Within DFT (PBEsol), SnZnTi₂ (Pmmm, #47) is found to have a mean atomic volume of 16.7 Å^3/atom. MoW₂VSi₈ (P2/m, #10) ((010) biaxial strain, ε = +1%) was studied in DFT (r2SCAN), where its unit cell dimension a equals 4.550 angstrom, its cell length b equals 4.494 angstrom, its unit-cell edge length c equals 7.889 angstrom, its mass density equals 7.609 g/cm³, its average nearest-neighbour interatomic distance equals 2.581 angstrom and its shortest V–X distance (X in the first shell) equals 2.584 angstrom. Within MACE-MPA-0+D3(BJ) (machine-learned potential), stannite-type HgCu₂SiTe₄ is found to have an enthalpy of formation of -0.05 eV per atom. Within MACE-MPA-0 (machine-learned potential), CoIrRuW (Pmmm, #47) (-1.5% strain applied along the [100] axis) (remark: without LO-TO splitting) is found to have a top zone-centre optical mode of 208 cm-1.